Computed values

Within DFT (r2SCAN), La₃Co₇C₂ (lanthanum cobalt carbide) in R3̄m is found to have an electrons per atom (filled shells, C 2p) of 3.4 and a band centre from the Fermi level (filled shells, C 2p) of -5.19 eV.
Within DFT (r2SCAN), NbVGaC in P-3m1 is found to have a states at the Fermi level of 0.57 per eV per atom.
SrAg₂GaF₈ (strontium silver gallium fluoride) in P2/m was studied in DFT (r2SCAN), where its magnetic moment equals 0.1 μB per atom.
Within DFT (r2SCAN), CoPtZn₂ intermetallic in P4/mmm is found to have a unscreened plasma energy of free electrons of 5.13 eV, a lowest plasmon of 15.48 eV, a plasmonic quality −ε1/ε2 at 633 nm of 0.33, a sunlight absorbed by an opaque piece of 36 %, a daylight through a 10 nm film of 21 % and a mean interband ε2 from 800 to 2500 nm of 38.